| Compound | Space group | System | Method | Remark | Result |
|---|---|---|---|---|---|
| SrGaB₂O₆ | R-3 | (0001) in-plane biaxial strain of -0.5% | hybrid DFT (HSE06) | - | electronic density of states near the Fermi level (within about 0.2 eV) 0.549 states/eV per atom; total energy per atom referenced to zero strain 0.312 meV per atom; ⟨σ∥⟩ (tension positive) -1.062 GPa |
| Ni2Al | Cmc21 | at 10 GPa | r2SCAN-L | - | electronic density of states near the Fermi level (within about 0.2 eV) 0.709 states/eV per atom |
| WAlO₄ | Cmmm | (010) in-plane biaxial strain of +3.6% | rSCAN | - | electronic density of states near the Fermi level (within about 0.2 eV) 0.168 states/eV per atom; total energy per atom referenced to zero strain 44.13 meV per atom; ⟨σ∥⟩ (tension positive) 18.71 GPa |
| InSn | P4/mmm | uniaxial strain ∥ [100]: -2% | r2SCAN+SOC | - | electronic density of states near the Fermi level (within about 0.2 eV) 0.484 states/eV per atom; average band velocity magnitude at EF 11.69 10⁵ m/s |
| WMoVC3 | P-6 | - | vdW-DF3-opt2 | - | electronic density of states near the Fermi level (within about 0.2 eV) 0.484 states/eV per atom |
| BaInSi₂Ge | Imm2 | using the BaInGa₂Ge cell parameters | DFT (r2SCAN) | - | electronic density of states near the Fermi level (within about 0.2 eV) 0.440 states/eV per atom; polarization-averaged intraband plasma energy 4.220 eV; directionally averaged resistivity–mean free path product 17.80 10⁻¹⁶ Ω m² |
| Cu₂HgPbS₄ | I-42m | - | HSEsol | - | electronic density of states near the Fermi level (within about 0.2 eV) 0.018 states/eV per atom |
| Ag₂Fe₂TeS₃ | C2 | - | DFT (PBEsol) | not the ground state; doubtful | electronic density of states near the Fermi level (within about 0.2 eV) 0.694 states/eV per atom |
| ScRh₃B₂ | P6/mmm | strained +3% in shear between [0001] and [1-100] | hybrid DFT (HSE06) | - | electronic density of states near the Fermi level (within about 0.2 eV) 0.284 states/eV per atom; total energy per atom referenced to zero strain 4.432 meV per atom; shear stress σs 3.814 GPa |
| ZrAuGe₂ | P4/nmm | using the ZrCuGe₂ cell parameters | DFT (r2SCAN) | - | electronic density of states near the Fermi level (within about 0.2 eV) 0.369 states/eV per atom |
| SrLaAg2P2 | P-3m1 | - | SOGGA | - | electronic density of states near the Fermi level (within about 0.2 eV) 0.385 states/eV per atom |
| TiMo₅ | Cmmm | - | WC | - | electronic density of states near the Fermi level (within about 0.2 eV) 0.478 states/eV per atom |